DFT results

clean TiN(100), reaction [C8H17S]* + MoO2Cl2 → Cl* + [C8H17S]MoO2Cl* at a full inhibitor layer of 1-octanethiol (bound by OctSH → C8H17S* + ½ H2; 5.6 per nm²), less one molecule per cell,, 1.78 nm² cell, gas at 10 Pa / transition-state theory on r²SCAN+rVV10 (remark: not checked against measurements; from a constrained structure, not a true saddle; in the adsorbed product the ligand only bridges to the surface; other bonds change too; the reference layer relaxed to a lower form; the top may be a constrained point on the way into the layer; the top of the way in, as none of the reaction's own was located; with estimated vibrations) / common logarithm of the net per-site reaction rate in s⁻¹ at 250 °C, competition from other reactions ignored -1.3 / common logarithm of the net per-site reaction rate in s⁻¹ at 400 °C, competition from other reactions ignored -1.1 / common logarithm of the net per-site reaction rate in s⁻¹ at 550 °C, competition from other reactions ignored -1.0
monoclinic HfO2(001) after amination to coverages of 3.8 nm⁻² bridging NH2 and 3.8 nm⁻² bridging OH, reaction Hf(NMe2)4 → HfC8H24N4(H)* (in which the surface's O-H bond parts, with what it took from the surface in brackets; Hf(NMe2)4 = tetrakis(dimethylamido)hafnium), 1.06 nm² cell, gas at 10 Pa / transition-state theory on ωB97M-V//r²SCAN+rVV10 (remark: r2SCAN+rVV10 missed its lab check on sticking probabilities; crowded by its periodic images; the product can fall back, so it assumes a further step that takes 1 s; the slab has a lower form; with estimated vibrations) / common logarithm of the net per-site reaction rate in s⁻¹ at 150 °C, competition from other reactions ignored 4.1 / common logarithm of the net per-site reaction rate in s⁻¹ at 250 °C, competition from other reactions ignored 2.5 / common logarithm of the net per-site reaction rate in s⁻¹ at 350 °C, competition from other reactions ignored -1.0 / common logarithm of the net per-site reaction rate in s⁻¹ at 450 °C, competition from other reactions ignored -3.6
α-cristobalite SiO2(101) with 4.9 Q³ silanols per nm², reaction O-H* + Ru(PhEt)(Et-chd) → O-Ru(PhEt)(Et-chd·H)* (Ru(PhEt)(Et-chd) = (1-ethyl-1,4-cyclohexadiene)(ethylbenzene)ruthenium), 1.63 nm² cell, gas at 10 Pa / transition-state theory on HSE06-D3(BJ)//r²SCAN+rVV10 (remark: r2SCAN+rVV10 missed its lab check on sticking probabilities; a lower path may exist; the product can fall back, so it assumes a further step that takes 1 s) / common logarithm of the net per-site reaction rate in s⁻¹ at 150 °C, competition from other reactions ignored -11.8 / common logarithm of the net per-site reaction rate in s⁻¹ at 250 °C, competition from other reactions ignored -12.6 / common logarithm of the net per-site reaction rate in s⁻¹ at 350 °C, competition from other reactions ignored -13.1 / common logarithm of the net per-site reaction rate in s⁻¹ at 450 °C, competition from other reactions ignored -13.4
bare tungsten(110), reaction [C2H6N]* + AlMe3 → Me* + [C2H6N]AlMe2 (AlMe3 = trimethylaluminium) at a full inhibitor layer of bis(dimethylamino)dimethylsilane (bound by SiMe2(NMe2)2 → SiC4H12N* + C2H6N*; 1.3 per nm²), 1.48 nm² cell, gas at 10 Pa / transition-state theory on r²SCAN+rVV10 (remark: not checked against measurements; from a constrained structure, not a true saddle; the top may be a constrained point on the way into the layer; with estimated vibrations) / common logarithm of the net per-site reaction rate in s⁻¹ at 150 °C, competition from other reactions ignored -0.2 / common logarithm of the net per-site reaction rate in s⁻¹ at 250 °C, competition from other reactions ignored -0.6 / common logarithm of the net per-site reaction rate in s⁻¹ at 350 °C, competition from other reactions ignored -0.8
Ru(0001)-(2×2)-O (0.25 ML, hcp sites), reaction [C2H6N]* + Ru(EtCp)2 → EtCp* + [C2H6N]Ru(EtCp) (Ru(EtCp)2 = bis(ethylcyclopentadienyl)ruthenium) at a full inhibitor layer of (dimethylamino)trimethylsilane (bound by SiMe3(NMe2) → SiC3H9* + C2H6N*; 1.1 per nm²), 1.76 nm² cell, gas at 10 Pa / transition-state theory on r²SCAN+rVV10 (remark: not checked against measurements; a lower path may exist; a structure isn't fully relaxed; from a constrained structure, not a true saddle; with estimated vibrations) / common logarithm of the net per-site reaction rate in s⁻¹ at 150 °C, competition from other reactions ignored -31.7 / common logarithm of the net per-site reaction rate in s⁻¹ at 250 °C, competition from other reactions ignored -25.0 / common logarithm of the net per-site reaction rate in s⁻¹ at 350 °C, competition from other reactions ignored -20.5
bare copper(100), reaction Ru(EtCp)2 → C14H17Ru* + H* (by C-H scission; Ru(EtCp)2 = bis(ethylcyclopentadienyl)ruthenium) at a full inhibitor layer of butanethiol (bound by BuSH → C4H9S* + ½ H2; 5.9 per nm²), less one molecule per cell,, 1.01 nm² cell, gas at 10 Pa / transition-state theory on r²SCAN+rVV10 (remark: not checked against measurements; a higher saddle may lie on the way; a surface atom is drawn up, over an unknown barrier; assumes that the H is carried off; crowded by its periodic images; the reference layer relaxed to a lower form; with estimated vibrations) / common logarithm of the net per-site reaction rate in s⁻¹ at 150 °C, competition from other reactions ignored -22.3 / common logarithm of the net per-site reaction rate in s⁻¹ at 250 °C, competition from other reactions ignored -18.2 / common logarithm of the net per-site reaction rate in s⁻¹ at 350 °C, competition from other reactions ignored -15.4
hydrogen-terminated silicon (110) surface with one H atom on each topmost Si, reaction Si-H* + RuCp2 → Si-Ru(C5H5)* + CpH (RuCp2 = bis(cyclopentadienyl)ruthenium), 1.25 nm² cell, gas at 10 Pa / transition-state theory on HSE06-D3(BJ)//r²SCAN+rVV10 (remark: r2SCAN+rVV10 missed its lab check on sticking probabilities; other bonds change too) / common logarithm of the net per-site reaction rate in s⁻¹ at 150 °C, competition from other reactions ignored -23.0 / common logarithm of the net per-site reaction rate in s⁻¹ at 250 °C, competition from other reactions ignored -18.4 / common logarithm of the net per-site reaction rate in s⁻¹ at 350 °C, competition from other reactions ignored -15.3 / common logarithm of the net per-site reaction rate in s⁻¹ at 450 °C, competition from other reactions ignored -13.0
bare molybdenum(110), reaction AlCl3 → AlCl* + Cl* + Cl* at a full inhibitor layer of (dimethylamino)trimethylsilane (bound by SiMe3(NMe2) → SiC5H14N* + ½ H2; 2.0 per nm²), less one molecule per cell,, 1.54 nm² cell, gas at 10 Pa / transition-state theory on r²SCAN+rVV10 (remark: not checked against measurements; an upper limit; with estimated vibrations) / common logarithm of the net per-site reaction rate in s⁻¹ at 150 °C, competition from other reactions ignored 4.3 / common logarithm of the net per-site reaction rate in s⁻¹ at 250 °C, competition from other reactions ignored 4.3 / common logarithm of the net per-site reaction rate in s⁻¹ at 350 °C, competition from other reactions ignored 4.3